Calculated properties

We ran rVV10 on BiGaSnTe [R3m] and found that its elastic stiffness coefficient c13 is 15.46 GPa, its elastic stiffness coefficient c33 is 42.22 GPa, its elastic stiffness coefficient c44 is 7.04 GPa and its polycrystalline Poisson's ratio ν (Hill average) is 0.322.
We ran PBEsol on Co3Fe2Mn [P4/mmm] and found that its elastic stiffness coefficient c13 is 155.4 GPa, its elastic stiffness coefficient c33 is 321.6 GPa, its elastic stiffness coefficient c44 is 145.2 GPa, its maximum local spin moment is 2.999 Bohr magnetons, its polycrystalline Poisson's ratio ν (Hill average) is 0.267 and its polycrystalline longitudinal elastic wave velocity vl is 6.574 km/s.
When Ag2MgSe4Ti [I-4] is calculated with PBEsol, the elastic stiffness coefficient c13 is 50.48 GPa, the elastic stiffness coefficient c33 is 63.08 GPa, the elastic stiffness coefficient c44 is 11.20 GPa, the polycrystalline Poisson's ratio ν (Hill average) is 0.417, the polycrystalline longitudinal elastic wave velocity vl is 3.712 km/s and the vt (polycrystal) is 1.402 km/s.
We ran PBEsol on Fe3Ni2Pt [P4/mmm] and found that its elastic stiffness coefficient c13 is 167.7 GPa, its elastic stiffness coefficient c33 is 316.1 GPa, its elastic stiffness coefficient c44 is 137.0 GPa, its maximum local spin moment is 2.710 Bohr magnetons, its polycrystalline Poisson's ratio ν (Hill average) is 0.291 and its polycrystalline longitudinal elastic wave velocity vl is 5.671 km/s.
We ran PBEsol on BaPdNiZn [R3m] and found that its elastic stiffness coefficient c13 is 22.70 GPa, its elastic stiffness coefficient c33 is 93.25 GPa, its elastic stiffness coefficient c44 is 11.54 GPa, its polycrystalline Poisson's ratio ν (Hill average) is 0.311, its polycrystalline longitudinal elastic wave velocity vl is 3.614 km/s and its vt (polycrystal) is 1.893 km/s.
When BaPt2In [R-3m] is calculated with PBEsol, the elastic stiffness coefficient c13 is 23.00 GPa, the elastic stiffness coefficient c33 is 86.90 GPa, the elastic stiffness coefficient c44 is 15.67 GPa, the polycrystalline Poisson's ratio ν (Hill average) is 0.309, the polycrystalline longitudinal elastic wave velocity vl is 3.058 km/s and the vt (polycrystal) is 1.609 km/s.
We ran PBEsol on AsCs2PSr2 [P4mm] and found that its elastic stiffness coefficient c13 is 13.65 GPa, its elastic stiffness coefficient c33 is 34.73 GPa, its elastic stiffness coefficient c44 is 4.28 GPa and its polycrystalline Poisson's ratio ν (Hill average) is 0.308.
When InSc2Zr [I4/mmm] is calculated with PBEsol, the elastic stiffness coefficient c13 is 57.75 GPa, the elastic stiffness coefficient c33 is 106.4 GPa, the elastic stiffness coefficient c44 is 43.36 GPa, the polycrystalline Poisson's ratio ν (Hill average) is 0.280, the polycrystalline longitudinal elastic wave velocity vl is 4.821 km/s and the vt (polycrystal) is 2.664 km/s.
We ran PBEsol on CoCu2 [I4/mmm] and found that its elastic stiffness coefficient c13 is 152.7 GPa, its elastic stiffness coefficient c33 is 235.6 GPa, its elastic stiffness coefficient c44 is 105.8 GPa, its maximum local spin moment is 1.571 Bohr magnetons and its polycrystalline Poisson's ratio ν (Hill average) is 0.340.
When MnPd4Al5 [P4/mmm] is calculated with PBEsol, the elastic stiffness coefficient c13 is 141.7 GPa, the elastic stiffness coefficient c33 is 220.3 GPa, the elastic stiffness coefficient c44 is 95.46 GPa, the maximum local spin moment is 1.240 Bohr magnetons, the polycrystalline Poisson's ratio ν (Hill average) is 0.334 and the polycrystalline longitudinal elastic wave velocity vl is 5.839 km/s.
When AlGdNi [P-62m] is calculated with r2SCAN, the elastic stiffness coefficient c13 is 86.24 GPa, the elastic stiffness coefficient c33 is 122.8 GPa, the elastic stiffness coefficient c44 is 58.59 GPa, the maximum local spin moment is 7.162 Bohr magnetons, the polycrystalline Poisson's ratio ν (Hill average) is 0.326 and the polycrystalline longitudinal elastic wave velocity vl is 4.424 km/s.
When Co3PtSc2 [R-3m] is calculated with PBEsol, the elastic stiffness coefficient c13 is 109.5 GPa, the elastic stiffness coefficient c33 is 252.1 GPa, the elastic stiffness coefficient c44 is 81.55 GPa, the maximum local spin moment is 1.075 Bohr magnetons and the polycrystalline Poisson's ratio ν (Hill average) is 0.311.
We ran PBEsol on AlGaPd [I4mm] and found that its elastic stiffness coefficient c13 is 92.66 GPa, its elastic stiffness coefficient c33 is 253.7 GPa, its elastic stiffness coefficient c44 is 85.62 GPa and its polycrystalline Poisson's ratio ν (Hill average) is 0.370.
When Ag2AuSr [R3m] is calculated with LDA, the elastic stiffness coefficient c13 is 30.80 GPa, the elastic stiffness coefficient c33 is 77.39 GPa, the elastic stiffness coefficient c44 is 22.30 GPa, the polycrystalline Poisson's ratio ν (Hill average) is 0.310, the polycrystalline longitudinal elastic wave velocity vl is 3.310 km/s and the vt (polycrystal) is 1.736 km/s.
We ran r2SCAN+rVV10 on tetragonal perovskite O3SnTi [P4mm] and found that its elastic stiffness coefficient c13 is 63.22 GPa, its elastic stiffness coefficient c33 is 66.63 GPa, its elastic stiffness coefficient c44 is 35.51 GPa and its polycrystalline Poisson's ratio ν (Hill average) is 0.274.
We ran PBEsol on CoFeMn2Ni8 [P-31m] and found that its elastic stiffness coefficient c13 is 96.30 GPa, its elastic stiffness coefficient c33 is 405.1 GPa, its elastic stiffness coefficient c44 is 82.38 GPa, its max. Γ phonon freq. (computed cell) is 303.3 cm⁻¹, its maximum local spin moment is 2.766 Bohr magnetons and its polycrystalline Poisson's ratio ν (Hill average) is 0.280.